HSE06 on r2SCAN geometries predicts that an O atom (bonded to 1 In and 3 Zn; 3.15 Å from the defect) at an O vacancy holding one H (charge +1; as H on metal; the missing O was bonded to 1 In, 1 Ga and 2 Zn; nearest metals Zn at 2.0 Å, Zn at 2.0 Å, In at 2.2 Å, Ga at 2.5 Å and Zn at 3.4 Å) in non-crystalline In–Ga–Zn oxide with [In]:[Ga]:[Zn] = 1:1:2 (remark: such values missed their lab check; a learned potential made the glass) has a quadrupole coupling C_Q of ¹⁷O of 4.22 MHz.

ωB97M-V//r2SCAN+rVV10 gives the reaction Ru(tmm)(CO)3 → Ru(tmm)(CO)2* + CO (Ru(tmm)(CO)3 = tricarbonyl(trimethylenemethane)ruthenium) at a full inhibitor layer of butylphosphonic acid (bound by BuPO3H2 + OH* → PC4H10O3* + H2O; 3.3 per nm²), less one molecule per cell, on amorphous HfO₂ surface with an OH density of 6.7 nm⁻² (1.19 nm² cell) (remark: not checked against measurements; an unconfirmed saddle; one patch of a glass that a learned potential made) a transition-state energy (relative to the separated reactants) of 1.23 eV, an activation barrier (from the adsorbed state) of 2.00 eV and a shift of the transition-state energy by the inhibitor (inhibited less uninhibited surface, each at its best site) of 0.52 eV.

PW6B95-D3(BJ)//ωB97X-D3(BJ) gives the gas-phase reaction Ru(C2H5)Cp(CO)2 + cyclo[OSiH2OSiH2OSiH2OSiH2] → Ru(OSiH2OSiH2OSiH2OSiH2CH2CH3)Cp(CO)2 (second reactant: a molecular model of a siloxane ring of four Si; surface modeled: silica) (remark: not checked against measurements) a reaction enthalpy at 298 K of 80.5 kJ/mol.

r2SCAN + T-matrix and Boltzmann transport gives the point defect Nᵢ in C (Fd-3m) (charge +1, no free-carrier scattering, 1e20 defects/cm³) (remark: this method missed its lab check on dopants that give free carriers) a mean phonon-defect scattering rate (4 THz) of 2.9 ns⁻¹, a mean phonon-defect scattering rate (6 THz) of 25 ns⁻¹, a mean phonon-defect scattering rate (8 THz) of 180 ns⁻¹, a mean phonon-defect scattering rate (12 THz) of 250 ns⁻¹, a mean phonon-defect scattering rate (16 THz) of 160 ns⁻¹ and a mean phonon-defect scattering rate (24 THz) of 120 ns⁻¹.

HSE predicts that the F_O–N_O center in ZnGaInO₄ (P2/m) (Ga and Zn ordered in rows, charge +1, spin 1/2, on the O site with 2 Ga and 2 Zn at a mean 2.03 Å and the O site with 3 In and 1 Zn at a mean 2.12 Å, about Cs symmetry, nucleus: N with 2 Ga at 1.92 Å and 1 Zn at 1.95 Å, part of the defect and with the most spin) has a net p spin on the atom (in its PAW sphere) of 0.556 electrons.

GGA-PBEsol gives the band of the symmetric C-H stretch of CH3 bonded to Si (2 modes per cell) at the reacting site after the step O-H* + SiMe2(NMe2)2 → O-SiMe2(NMe2)* + HNMe2 on α-cristobalite SiO₂(101) slab bearing 4.9 single silanols (≡Si-OH) per square nanometer of surface (1.6 nm² cell) (remark: not checked against measurements; the product may have lower forms; rough, from few k-points) an infrared intensity (per cell, summed over both in-plane directions) of 3.5 km/mol.

ωB97M-V//ωB97X-D3(BJ) predicts that the product complex for the gas-phase abstraction reaction MoO₂Cl₂ + CH₃ → MoO₂Cl + CH₃Cl (doublet) (remark: not checked against measurements) has an enthalpy at 298 K relative to the separated reactants of -19.0 kJ/mol.

CCSD(T)//PBE0-D3(BJ) gives the gas-phase reaction AlEt3(thf) → AlEt3 + THF (thf: tetrahydrofuran) a bond dissociation enthalpy at 298 K of 100.7 kJ/mol.